tetragonal CuNdSb2 (P4/nmm) / r2SCAN / elastic constant (C11): 130 GPa / elastic constant (C12): 49.6 GPa / elastic constant (C13): 57.6 GPa / elastic constant (C33): 85.5 GPa / elastic constant (C44): 28.3 GPa / elastic constant (C66): 51.9 GPa